## borophosphosilicate glass with a 3:2:14 molar ratio of boron to phosphorus to silicon (model composition Si$_{28}$B$_6$P$_4$O$_{75}$), reaction P=O + H2 → P(H)-OH of one molecule with one P=O bond, one 1.45 Å P=O double bond chosen for a low-energy product, attacked P bonded to 4 O, the doubly bonded O bonded to 1 P
r2SCAN+rVV10 results
remark: the glass is a bond-switching model; other bonds change too
zero-point correction to the transition-state energy (relative to the free gas and the empty glass): 0.14 eV

## a-SrTiO$_3$, reaction Sr-O + H2 → Sr-H + H-O of one molecule with one Sr-O bond, for cleavage of one typical Sr–O bond of length 2.36 Å, Sr center bound to 8 O, departing O bound to 1 Ti and 3 Sr, angles at O of 102°, 110° and 118° to the bond
r2SCAN+rVV10 results
remark: a learned potential made the glass; other bonds change too; reducing the cations instead may be far more favourable; the attacked bond doesn't fully break
zero-point correction to the transition-state energy (relative to the free gas and the empty glass): 0.16 eV
zero-point correction to the reaction energy (from the free gas and the empty glass): 0.13 eV

## a-TiO$_2$, reaction Ti-O + H2S → Ti-SH + H-O of one molecule with one Ti-O bond, representative scissile bond of 1.96 Å, attacked Ti center 6-fold coordinated by O, departing O 3-fold by Ti, angled 99° and 102° from that bond
r2SCAN+rVV10 results
remark: a learned potential made the glass; other bonds change too; the attacked bond doesn't fully break
zero-point correction to the transition-state energy (relative to the free gas and the empty glass): 0.07 eV
zero-point correction to the reaction energy (from the free gas and the empty glass): 0.18 eV

## α-quartz SiO2(10-10) with 7.6 vicinal silanols per nm², etch step (*O)SiF3 + HF(g) + NH3(g) → *OH + NH3(g) + SiF4(g) (HF breaking the last Si-O back bond, with NH3 as the proton's relay; once the site has reacted with 2 HF), 1.31 nm² cell
r2SCAN+rVV10 results
zero-point correction to the transition-state energy (relative to the separated reactants): 0.18 eV
zero-point correction to the reaction energy (from the separated reactants to the separated products): 0.07 eV

## amorphous Al3O3N, reaction Al-N + H2 → Al-H + H-N of one molecule with one Al-N bond, at one 1.89 Å bond picked as typical, with the attacked Al bonded to 1 O and 3 N, and the leaving N to 4 Al at angles of 82°, 88° and 114° to the bond
r2SCAN+rVV10 results
remark: a learned potential made the glass; other bonds change too; rough, as the saddle's unstable mode wasn't resolved; the attacked bond doesn't fully break
zero-point correction to the transition-state energy (relative to the free gas and the empty glass): 0.15 eV

## a-InGaZnO$_4$, reaction In-O + H2 → In-H + H-O of one molecule with one In-O bond, at one representative 2.19 Å In–O bond, attacked In coordinated by 6 O, leaving O by 4 In at 108°, 112° and 139° to that bond
r2SCAN+rVV10 results
remark: a learned potential made the glass; other bonds change too; reducing the cations instead may be far more favourable
zero-point correction to the transition-state energy (relative to the free gas and the empty glass): 0.08 eV
zero-point correction to the reaction energy (from the free gas and the empty glass): 0.23 eV

## fluorinated ZnO(10$\bar{1}$0) in the wurtzite structure, 11.9×10¹⁴ F/cm², ligand transfer F* + TiBr4 → Br* + TiFBr3, which hands Br to a top Zn atom (originally bonded to 4 F and 1 O), 1.34 nm² slab cell
r2SCAN+rVV10 results
remark: the surface is metastable, as it has a lower form
zero-point correction to the transition-state energy (relative to the separated reactants): 0.01 eV
zero-point correction to the reaction energy (from the separated reactants to the separated products): 0.00 eV

## a-ZrSiO$_4$, reaction Zr-O + NH3 → Zr-NH2 + H-O of one molecule with one Zr-O bond, one representative scissile bond (2.24 Å), attacked Zr centre bound to 6 O, leaving-group O bound to 1 Si and 2 Zr at 106° and 129° to the scissile bond
r2SCAN+rVV10 results
remark: a learned potential made the glass; other bonds change too; the attacked bond doesn't fully break
zero-point correction to the transition-state energy (relative to the free gas and the empty glass): 0.09 eV
zero-point correction to the reaction energy (from the free gas and the empty glass): 0.10 eV

## clean ($\bar{1}$11) facet of monoclinic HfO$_2$, reaction ZrCp(NMe2)3 → Zr(C5H5)(NMe2)2* + NMe2* (dissociative adsorption), in-plane supercell area 1.31 nm²
r2SCAN+rVV10 results
zero-point correction to the transition-state energy (relative to the separated reactants): 0.01 eV
zero-point correction to the reaction energy (from the separated reactants to the product): 0.01 eV

## borosilicate glass with four B to 15 Si (modelled as Si30B8O72), reaction Si-O + NH3 → Si-NH2 + H-O of one molecule with one Si-O bond, at one 1.61 Å bond picked as typical, with the attacked Si bonded to 4 O, and the leaving O to 2 Si at an angle of 153° to the bond
r2SCAN+rVV10 results
remark: the glass is a bond-switching model
zero-point correction to the transition-state energy (relative to the free gas and the empty glass): -0.02 eV
zero-point correction to the reaction energy (from the free gas and the empty glass): 0.08 eV

## a-Si$_3$N$_4$ (4.3 F nm⁻², 4.3 NH nm⁻²), etch step (*N)3SiF + Cl(g) → (*N)2SiClF + *N• (Cl• breaking the Si-N back bond, from the Si side), site Si initially bonded to F (1.58 Å), N (1.73 Å), N (1.77 Å) and N (1.80 Å), breaking the 1.80 Å bond, 1.16 nm² cell
r2SCAN+rVV10 results
remark: one patch of a glass that a learned potential made; one site of one small amorphous model; the surface is metastable, as it has a lower form; without the halogen atom's spin-orbit coupling
zero-point correction to the transition-state energy (relative to the separated reactants): -0.03 eV
zero-point correction to the adsorption energy before reaction: 0.01 eV

## amorphous SiBCN containing 8 atomic percent hydrogen (modeled as Si$_{28}$B$_{24}$N$_{54}$C$_8$H$_{10}$), reaction B-N + HBr → B-Br + H-N of one molecule with one B-N bond, at one representative 1.43 Å bond, attacked B coordinated to 2 N and 1 C, leaving N coordinated to 2 B and 1 Si at 107° and 120° to that bond
r2SCAN+rVV10 results
remark: the glass is a bond-switching model; this glass's gap and easiest reactions may be those of defects; the highest of 2 saddles; the attacked bond doesn't fully break
zero-point correction to the transition-state energy (relative to the free gas and the empty glass): 0.02 eV